The recoil ejection of Mo from the surface of surface obtained by adding 2.5 F atoms per nm² to bare Mo(100) (Mo launched straight out along the surface normal, 9×Mo-Mo + 1×Mo-F bonds, 1.70 Å under the highest atom, A = 0.79 nm², T = 0 K) was studied in r2SCAN, where its mean Mo-Mo bond length between it and the surface before the kick equals 2.92 angstrom, its pre-kick Mo-F surface-attachment bond length equals 2.15 angstrom, its initial Bader charge of the Mo recoil atom equals 0.24 e, its average Bader charge on the bonded F neighbours prior to recoil equals -0.72 e and its average Bader charge on the bonded Mo neighbours prior to recoil equals 0.06 e.